Simulation summary

Formula & Symmetry & Method & Remark & Formation energy from the elements [eV atom⁻¹] \\
\hline
nickel germanide (Ni2Ge3) & P-3m1, trigonal & optB88-vdW & doubtful: it includes the strain energy of another functional's geometry & -0.04 \\
Sc3Ga2N5 & I4/mmm & GGA-PBEsol & - & -1.28 \\